Calculated properties

According to HISS + transition-state theory with r²SCAN prefactors, H at an interstitial site in amorphous InGaZnO₄ formed by cooling at 3 K/ps (average over sites) (remark: a learned potential made the glass; not checked against measurements) has a log10 of the lowest-barrier hop's rate per second (charge +1, the proton moves to another O, at 100 °C) of 4.3, a log10 of the lowest-barrier hop's rate per second (charge +1, the proton moves to another O, at 250 °C) of 6.8 and a log10 of the lowest-barrier hop's rate per second (charge +1, the proton moves to another O, at 400 °C) of 8.0.